CdI2-type HfSe2, sheet, 2 layers
functional: GLLB-SC
calculated energy band gap: 1.1 eV
experiment: bulk HfSe2 (P-3m1): band gap 1.1 eV